HfH$_{2}$Se$_{2}$ (P$\bar{1}$), neutral $\mathrm{V_{Se}}$ defect, 35-atom cell | hybrid DFT (HSE06) | computed HOMO-LUMO gap: 0.000 eV
NaMnBi (P4/nmm), neutral $\mathrm{H_{i}}$ defect, 24-atom cell | DFT-LDA | computed HOMO-LUMO gap: 0.000 eV